PBE predicts that orthorhombic ordered W0.5Mo0.5O3 [No. 63] (Cmcm order with 67% unlike pairs) has an energy difference ΔE with respect to the Pmm2 ordered configuration of 2.454 meV/atom.